Q: What does PET-OMat-S (machine-learned potential) give for CdHgBe<sub>4</sub>S<sub>6</sub> (space group P3m1, trigonal)?
A: The elastic constant C44 is 11.42 GPa, the Poisson's ratio (Hill average) is 0.346, the longitudinal speed of sound in a polycrystal is 4.967 km/s, the transverse speed of sound in a polycrystal is 2.409 km/s and the elastic Debye temperature is 307.4 K.

Task: estimate the PET-OMat-S (machine-learned potential) result for ScAgCr2O8 (space group I-4m2).
Answer: elastic constant C44 21.88 GPa, Poisson's ratio (Hill average) 0.372, longitudinal speed of sound in a polycrystal 5.646 km/s, transverse speed of sound in a polycrystal 2.552 km/s and elastic Debye temperature 366.4 K

Q: What does LDA+U give for Ba2CuO2F (space group R-3m)?
A: The elastic constant C44 is 13.18 GPa, the Poisson's ratio (Hill average) is 0.392, the longitudinal speed of sound in a polycrystal is 3.737 km/s, the transverse speed of sound in a polycrystal is 1.573 km/s and the elastic Debye temperature is 194.2 K.

Q: What does rVV10 give for InGeTe<sub>3</sub> (space group R-3, rhombohedral)?
A: The elastic constant C44 is 7.61 GPa and the Poisson's ratio (Hill average) is 0.299.

Task: estimate the MACE-MPA-0 (machine-learned potential) result for TaCu<sub>3</sub> (space group P-6m2, hexagonal).
Answer: elastic constant C44 32.38 GPa, Poisson's ratio (Hill average) 0.418, longitudinal speed of sound in a polycrystal 3.582 km/s, transverse speed of sound in a polycrystal 1.341 km/s and elastic Debye temperature 188.7 K

Task: estimate the MACE-MPA-0+D3(BJ) (machine-learned potential) result for Hg<sub>5</sub>S<sub>4</sub>Te (space group R3m, rhombohedral).
Answer: elastic constant C44 8.14 GPa, Poisson's ratio (Hill average) 0.399, longitudinal speed of sound in a polycrystal 2.892 km/s, transverse speed of sound in a polycrystal 1.186 km/s and elastic Debye temperature 131.8 K

Task: estimate the DFT (PBEsol) result for Li<sub>3</sub>TaSe<sub>4</sub> (space group P-43m, cubic).
Answer: elastic constant C44 2.81 GPa, Poisson's ratio (Hill average) 0.270, longitudinal speed of sound in a polycrystal 2.198 km/s, transverse speed of sound in a polycrystal 1.234 km/s and elastic Debye temperature 131.7 K

Q: What does PBEsol+D3 give for HgZn<sub>2</sub>SSe<sub>2</sub> (space group P3m1, trigonal)?
A: The elastic constant C44 is 11.97 GPa, the Poisson's ratio (Hill average) is 0.382, the longitudinal speed of sound in a polycrystal is 3.789 km/s, the transverse speed of sound in a polycrystal is 1.658 km/s and the elastic Debye temperature is 195.4 K.

Q: What does DFT-LDA give for LiNbPtZn (space group F-43m, cubic)?
A: The elastic constant C44 is 136.7 GPa, the Poisson's ratio (Hill average) is 0.308, the longitudinal speed of sound in a polycrystal is 5.261 km/s, the transverse speed of sound in a polycrystal is 2.772 km/s and the elastic Debye temperature is 383.8 K.

Q: What does SevenNet-0 (machine-learned potential) give for YZn<sub>2</sub> (space group P-62m, hexagonal)?
A: The elastic constant C44 is 24.00 GPa, the Poisson's ratio (Hill average) is 0.394, the longitudinal speed of sound in a polycrystal is 3.783 km/s, the transverse speed of sound in a polycrystal is 1.583 km/s and the elastic Debye temperature is 195.3 K.

Task: estimate the MACE-MPA-0 (machine-learned potential) result for Ba<sub>2</sub>ScO<sub>3</sub>Cl (space group P4/nmm, tetragonal).
Answer: elastic constant C44 29.00 GPa, Poisson's ratio (Hill average) 0.268, longitudinal speed of sound in a polycrystal 4.716 km/s, transverse speed of sound in a polycrystal 2.654 km/s and elastic Debye temperature 326.1 K

Q: What does rigid-ion Morse (force field) give for Sr<sub>3</sub>Al<sub>2</sub>O<sub>6</sub> (space group I4/mmm, tetragonal)?
A: The elastic constant C44 is 51.04 GPa, the Poisson's ratio (Hill average) is 0.364, the longitudinal speed of sound in a polycrystal is 5.926 km/s, the transverse speed of sound in a polycrystal is 2.739 km/s and the elastic Debye temperature is 390.1 K.